LAK ΔSCF on r2SCAN geometries gives a Ga atom (neighbours O at 1.78, 1.82 and 1.85 Å; H at 1.66 Å; nearest metal Zn at 2.75 Å; 1.66 Å from the defect) at an O vacancy holding one H (charge +1; as H on metal; the missing O was bonded to 2 Ga and 1 Zn; nearest metals Ga at 1.8 Å, Ga at 1.9 Å, Zn at 2.6 Å, Zn at 2.9 Å and Ga at 3.3 Å) in gallium zinc oxide (amorphous, 1 Ga per 1 Zn) (remark: not checked against measurements; a learned potential made the glass; without the cell's charged background, about 0.2 eV higher per unit of positive charge) a core-level Ga 2p binding-energy shift (relative to its element's mean in the defect-free film) of -0.18 eV. LAK ΔSCF on r2SCAN geometries gives a Ga atom (neighbours O at 1.82, 1.86, 1.86 and 1.90 Å; nearest metal Ga at 2.90 Å; 3.57 Å from the defect) at interstitial H (charge +1; as a hydroxyl; nearest metals In at 2.5 Å, Ga at 2.6 Å, In at 2.6 Å, Ga at 2.8 Å and In at 2.8 Å) in indium gallium oxide (amorphous, 2 In per 1 Ga) (remark: not checked against measurements; a learned potential made the glass; without the cell's charged background, about 0.2 eV higher per unit of positive charge) a core-level Ga 2p binding-energy shift (relative to its element's mean in the defect-free film) of 0.22 eV.